Calculated properties

perovskite-type SrZrO3 co-doped on the Sr sublattice with 1 Bi and 1 Na per 8 formula units, most favorable arrangement found, cell and ions relaxed, space group P1, referred to pseudo-cubic axes a ≤ b ≤ c by GGA-PBEsol (remark: not checked against measurements; functionals give different space groups; includes local shifts around the defects) → average polar shift of Zr in the a direction 0.020 angstrom, polar displacement parallel to b averaged over zirconium sites 0.022 angstrom, site-averaged Zr polar displacement δ_c 0.021 angstrom